Computed values

r²SCAN run on In-Ga-O in the amorphous phase (In:Ga at. ratio 2:1), In atom (with a share of the trapped electrons; neighbours O at 2.10, 2.17, 2.27 and 2.37 Å; nearest metal In at 2.97 Å; 1.59 Å from the defect) at an O vacancy with one H 4.1 Å away (charge -1; as H on metal; the missing O was bonded to 1 In and 2 Ga; the metals nearest to the vacant site are In at 1.6 Å, In at 1.6 Å, In at 2.9 Å, In at 3.2 Å and Ga at 3.5 Å) (remark: a learned potential made the glass; metals trap two of the electrons, and in HSE06 such forms are almost never as stable as charge +1) finished: s-electron gain inside the atomic sphere vs. the same atom with no defect = 0.09
HSE run on 4H-silicon carbide (space group P6_3mc), Si on the C site neighboring a vanadium atom occupying a Si lattice site, 4H polytype, charge -1, spin 1, on the quasi-cubic site of C and the quasi-cubic site of Si, about C3v symmetry, nucleus: Si with 3 Si at 2.17 to 2.18 Å and 1 V at 2.28 Å, part of the defect, 2.28 Å from the atom with the most spin finished: atomic spin population (Voronoi partitioning) = 0.001 electrons, integrated s spin density inside the atomic PAW sphere = -0.009 electrons, PAW-sphere p spin population of the atom = -0.016 electrons, d-orbital spin population in the atom's PAW sphere = 0.012 electrons
RPBE//rev-vdW-DF2 run on elementary step RuCl4* + AlH2* → AlH2Cl* + RuCl3* on Al/Ru-terminated RuAl(110) (remark: this method puts whole depositions too far uphill) finished: energy of reaction with all species adsorbed separately = -0.63 eV
HSE run on c-indium oxide, (N(O)–Sn(In)) defect complex, charge +1, spin 1/2, on the In site with 6 O at a mean 2.18 Å, about C1 symmetry, nucleus: In with 5 O at 2.13 to 2.33 Å and 1 N at 2.22 Å, 2.22 Å from the atom with the most spin (remark: the sign means little, as η is near 1) finished: C_Q(¹¹⁵In) = -77.4 MHz, quadrupolar asymmetry parameter η_Q = 0.93
HSE run on monoclinic HfO2 (space group P21/c), Mg on Hf's site next to interstitial Li, charge 0, spin 1/2, about C1 symmetry, nucleus: Mg with 6 O at 2.01 to 2.27 Å and 1 Li at 2.35 Å, part of the defect, 2.26 Å from the atom with the most spin (remark: this charge is never the stable one) finished: ²⁵Mg quadrupolar coupling constant C_Q = 6.98 MHz, quadrupolar asymmetry parameter η_Q = 0.34, atomic spin population (Voronoi partitioning) = -0.004 electrons, integrated s spin density inside the atomic PAW sphere = -0.001 electrons, PAW-sphere p spin population of the atom = -0.001 electrons
DD-PBE0 on HSE06 geometries run on monoclinic zirconia (space group P2_1/c), (N(O)–Sc(Zr)) defect complex, charge -1, spin 1/2, on the O site with 4 Zr at a mean 2.21 Å, about C1 symmetry, nucleus: Sc with 6 O at 2.03 to 2.26 Å and 1 N at 2.56 Å, part of the defect, 2.56 Å from the atom with the most spin (remark: transition-metal guests' couplings missed their lab check; this charge is never the stable one) finished: isotropic ⁴⁵Sc hyperfine coupling constant A_iso = -1.99 MHz, anisotropic hyperfine constant b of ⁴⁵Sc (A∥ = a + 2b) = 5.42 MHz
rev-vdW-DF2 run on a single Na adatom on bare Si(100), with buckled dimers (p(2×2)) (remark: the same calculation in r2SCAN+rVV10 missed its lab check on barriers; the search for paths was incomplete; probably depends on the cell's size) finished: activation energy for adatom hopping along the easiest direction = 0.172 eV, hopping diffusion barrier E_hop along the next-easiest direction after the easiest = 0.172 eV
HSE06 on r2SCAN geometries run on amorphous InGaZnO4, O atom (bonded to 1 In, 1 Ga and 2 Zn; 2.65 Å from the defect) at an O vacancy with one H 4.2 Å away (charge -1; as H on metal; the missing O was bonded to 2 In, 1 Ga and 1 Zn; the metals nearest to the vacant site are In at 1.6 Å, In at 2.0 Å, Zn at 2.2 Å, Ga at 3.3 Å and Ga at 3.4 Å) (remark: such values missed their lab check; a learned potential made the glass; metals trap two of the electrons, and in HSE06 such forms are almost never as stable as charge +1; the sign means little, as η is near 1) finished: ¹⁷O C_Q = 3.92 MHz
rev-vdW-DF2 run on clean Ru(0001) surface, band of the umbrella of CH3 bonded to three Ru (3 modes per cell) at the reacting site after the step AlMe2* → AlMe* + Me* (earlier: AlMe3 monomer dissociates at its bond to Me), slab model with a cell area of 1.0 nm² (remark: not checked against measurements; one Me had left the Al atom beforehand, which the equation doesn't show; the product may have lower forms) finished: infrared intensity I_⊥ (per cell, field perpendicular to the surface plane) = 33 km/mol
r²SCAN run on amorphous In-Zn oxide (In:Zn = 2:1), O atom (bonded to 3 In and 1 Zn; 2.31 Å from the defect) at an O vacancy holding two H (charge 0; as two H on metals; the missing O was bonded to 4 In; nearest metals In at 1.9 Å, In at 2.1 Å, In at 2.4 Å, In at 2.6 Å and In at 3.4 Å) (remark: such values missed their lab check; a learned potential made the glass) finished: ¹⁷O C_Q = 3.16 MHz, η_Q = 0.65
LAK on r2SCAN geometries run on In-Ga-O in the amorphous phase (In:Ga at. ratio 1:5), Ga atom (bonded to 4 O; to 5 O without the defect; 1.95 Å from the defect) at an O vacancy (charge 0; the missing O was bonded to 4 Ga; nearest metals Ga at 1.5 Å, Ga at 2.0 Å, Ga at 2.3 Å, Ga at 2.4 Å and Ga at 3.3 Å) (remark: such values missed their lab check; a learned potential made the glass) finished: ⁷¹Ga quadrupole coupling constant (C_Q) = 13.8 MHz
HSE06-D3(BJ)//r2SCAN+rVV10 run on α-Al2O3(0001) hydroxylated to 15.3 bridging OH/nm², reaction O-H* + GeMe4 → O-GeMe3* + CH4 (first ligand exchange), computational cell spanning 1.37 nm^2 (remark: not checked against measurements) finished: energy of adsorption of the unreacted species (exothermic taken as negative) = -0.55 eV, reaction energy with reactants and products at infinite separation = 0.68 eV, reaction energy at the best site found, after byproduct desorption and relative to the separated reactants = -0.77 eV, ΔE_rxn from separated reactants to products still adsorbed on the surface = 0.44 eV, energy of desorption of the volatile reaction product = 0.25 eV